Calculated properties

Calculations on RbNbS₃(010) (space group Cmc2₁) (18.2 Å film) with HSE06 yield an ionization potential of 5.01 eV.
With r2SCAN, we obtain for Si at the P position in Ag₂CuPS₄ (space group I4̄) (1 in 4) a lattice constant a of 5.618 Å, a lattice constant c of 10.11 Å, a mean distance from the doped site to its 4 nearest neighbours of 2.128 Å and a change in volume per atom of 0.394 %.
With HSE06, we obtain for a neutral Mg vacancy (next to 2 Ag, 5 La, 4 Mg and 1 Rh) in Mg4La2RhAg (space group Amm2) (32-atom cell, from the pure elements) (remark: doubtful: it includes the strain energy of another functional's geometry) a formation energy of 1.62 eV.
With HSE06, we obtain for the neutral O vacancy (site 3 of 7) in Rb₂Ti₆O₁₃ (rubidium hexatitanate) (space group C2/m) (42-atom cell) a calculated widest gap near the Fermi level of 2.847 eV, a calculated gap between filled and empty levels of 0.906 eV, a net spin moment of the cell of 2 μB and a largest spin moment on one atom of 0.522 μB.
Calculations on the (110) surface of Ru2CoNi2Al5 (space group P4mm) (4.2 Å film) with PBEsol yield a work function of 4.84 eV.
Calculations on Cl substituting for S (site 1 of 4) in SnMoS2Se2 (space group P1) (1 in 12) with rVV10 yield a substitution energy of -1.16 eV.
Calculations on a neutral N vacancy (site 6 of 8) in YSc3Al4N8 (space group Cm) (48-atom cell, from the pure elements) with r2SCAN+D3(BJ) yield a formation energy of 4.65 eV.
Calculations on the neutral Zn vacancy (8-fold site) in Rh₂PdZn₃ (space group P4/mmm) (24-atom cell, from the pure elements) with r2SCAN yield a formation energy of 3.00 eV.
Calculations on Mg substituting for Si in CoNiSi (space group Pnma) (1 in 8) with PBEsol (remark: doubtful: the average over energy may be far from the value at the Fermi level itself, and can even change the other way) yield a density of states within about 0.4 eV of the Fermi level of 0.865 states/eV per atom.
Calculations on Ti at the Ni position in β1-trinickel silicide (1 in 24) with HSE06 yield a density of states within about 0.4 eV of the Fermi level of 0.333 states/eV per atom.
Calculations on FeSeO₄ (ferrous selenate) (space group Pmn2₁) with PBEsol (remark: not the ground state) yield a formation energy of -0.73 eV per atom.
Calculations on V₃Mo₂Cr₄(101̄0) (space group P3̄m1) (10.8 Å film) with PBEsol yield a surface energy of 3.55 J/m².
With PBEsol, we obtain for cubic cadmium monosulfide (space group F4̄3m) a lattice constant a of 5.833 Å, a density of 4.837 g/cm³, a mean distance to the nearest neighbour of 2.526 Å and a mean distance from S to its 4 nearest neighbours of 2.526 Å. Measurements on CdS (F-43m) find a = 5.818 Å (β (cubic)) and a density of 4.82 g/cm³ (cubic).
Calculations on Co₂Pt₄AuCu (space group P4mm) with r2SCAN (remark: doubtful: it includes the strain energy of another functional's geometry) yield a formation energy of -0.10 eV per atom.
Calculations on the (10-10) surface of CdZn2Se3 (space group P31m) (6.1 Å film) with PET-OMAD-S (machine-learned potential) yield a surface energy of 0.34 J/m².
With rev-vdW-DF2, we obtain for Mn4ZnN3 (space group P63/mmc) a density of states within about 0.4 eV of the Fermi level of 0.616 states/eV per atom, a spin polarisation near the Fermi level of -26.04 % and a largest spin moment on one atom of 2.305 μB.